Calculated properties

Calculations on SrPd2Ge2 (I4/mmm) with r²SCAN yield a mean imaginary relative permittivity ε″ due to interband transitions in the 800–2500 nm range of 19.0, a spectrally averaged (700–1350 nm) volume-normalised absorption of a small nanosphere in water of 8.5 μm² per μm³ and a spectrally averaged (400–700 nm) volume-normalised absorption of a small nanosphere in water of 27.7 μm² per μm³.
With r²SCAN, we obtain for layered LiTiO2 a mean imaginary relative permittivity ε″ due to interband transitions in the 800–2500 nm range of 3.4, a spectrally averaged (700–1350 nm) volume-normalised absorption of a small nanosphere in water of 31.8 μm² per μm³ and a spectrally averaged (400–700 nm) volume-normalised absorption of a small nanosphere in water of 5.0 μm² per μm³.
Calculations on Pd2ZrIn (Fm-3m) with r²SCAN yield a mean imaginary relative permittivity ε″ due to interband transitions in the 800–2500 nm range of 31.3, a spectrally averaged (700–1350 nm) volume-normalised absorption of a small nanosphere in water of 8.9 μm² per μm³ and a spectrally averaged (400–700 nm) volume-normalised absorption of a small nanosphere in water of 15.4 μm² per μm³.
Calculations on SnP3 (R-3m) with r²SCAN yield a mean imaginary relative permittivity ε″ due to interband transitions in the 800–2500 nm range of 13.3, a spectrally averaged (700–1350 nm) volume-normalised absorption of a small nanosphere in water of 7.1 μm² per μm³ and a spectrally averaged (400–700 nm) volume-normalised absorption of a small nanosphere in water of 9.5 μm² per μm³.
Calculations on CaNiAu2 (Cmcm) with r²SCAN yield a mean imaginary relative permittivity ε″ due to interband transitions in the 800–2500 nm range of 28.5, a spectrally averaged (700–1350 nm) volume-normalised absorption of a small nanosphere in water of 5.9 μm² per μm³ and a spectrally averaged (400–700 nm) volume-normalised absorption of a small nanosphere in water of 18.9 μm² per μm³.
Calculations on Hf5Te4 (I4/m) with r²SCAN yield a mean imaginary relative permittivity ε″ due to interband transitions in the 800–2500 nm range of 31.1, a spectrally averaged (700–1350 nm) volume-normalised absorption of a small nanosphere in water of 6.8 μm² per μm³ and a spectrally averaged (400–700 nm) volume-normalised absorption of a small nanosphere in water of 19.0 μm² per μm³.
With r²SCAN, we obtain for Ca2PtAg (Fm-3m) a mean imaginary relative permittivity ε″ due to interband transitions in the 800–2500 nm range of 17.5, a spectrally averaged (700–1350 nm) volume-normalised absorption of a small nanosphere in water of 6.6 μm² per μm³ and a spectrally averaged (400–700 nm) volume-normalised absorption of a small nanosphere in water of 31.0 μm² per μm³.
With r²SCAN, we obtain for SrNi2Ge (Cmcm) a mean imaginary relative permittivity ε″ due to interband transitions in the 800–2500 nm range of 18.3, a spectrally averaged (700–1350 nm) volume-normalised absorption of a small nanosphere in water of 5.1 μm² per μm³ and a spectrally averaged (400–700 nm) volume-normalised absorption of a small nanosphere in water of 24.4 μm² per μm³.